{"compound": "MoP", "space_group": "P-6m2", "system": "free-standing 0.8 nm thick (0001) film, 5 atomic layers, both faces Mo-terminated, with 5.5 N atoms/nm² adsorbed in an ordered layer on the top face", "method": "PBEsol + non-self-consistent spin-orbit coupling on rescaled r²SCAN geometries", "DOS(EF) normalised by the number of atoms in the conductor [states/(eV atom)]": 0.765}
{"compound": "CO-precovered Mo(110) (7.1 CO per nm²) with adsorbed NH2", "system": "slab cell with a surface area of 1.12 nm²", "method": "rev-vdW-DF2", "shortest N–Mo bond length between adsorbate and surface [Å]": 2.13, "intra-adsorbate N–H bond length [Å]": 1.03}
{"compound": "an O vacancy with added NH near the interface of amorphous Al2O3 on amorphous InGaZn4O7", "system": "0.1 Å into the amorphous Al2O3 from interface 1", "method": "HSE06 hybrid DFT", "remark": "one site in one model; a metastable level; the passivant doesn't stay bonded at the defect; this method missed its lab check", "+1/0 CTL referenced to the VBM of amorphous InGaZn4O7 [eV]": 0.96}
{"compound": "gaseous (3-dimethylaminopropyl)dimethylindium (InMe2(dmp))", "system": "C atom (bonded to 2 H, N and C), free molecule", "method": "r²SCAN ΔSCF on r²SCAN+rVV10 geometries", "remark": "its lab check passed, but lacked some of these elements", "EB(C 1s) (E_vac = 0, calibrated to one experimental line) [eV]": 291.39, "EB(C 1s) − EB(C 1s of C bonded to 4 H in gas-phase CH4) [eV]": 0.55, "initial-state C 1s chemical shift referenced to C bonded to 4 H atoms in the free CH4 molecule [eV]": 1.61, "C 1s core-level shift minus its initial-state part, relative to C bonded to 4 H in gas-phase CH4 [eV]": -1.06}